PBE gives Zn₂Ga₂O₅ in #194 (at the lattice parameters of Zn₂In₂O₅) (remark: doubtful) a harmonic mean of the directional hole effective masses of 2.671 m_0.
LDA predicts that ZrTiCo₂Bi₂ in #115 has a harmonic mean of the directional hole effective masses of 1.213 m_0, an isotropic shear modulus μ (Hill approximation) of 61.73 GPa, an isotropic Young's modulus in the Voigt–Reuss–Hill (VRH) scheme of 162.1 GPa, a C11 of 228.2 GPa and a C12 of 122.9 GPa.
PBEsol gives TaSb2VO10 in Amm2 (+2.25% biaxial strain in the (010) plane) (remark: doubtful) a harmonic mean of the directional hole effective masses of 5.234 m_0.
RPBE gives B2NP in P3m1 a harmonic mean of the directional hole effective masses of 0.326 m_0.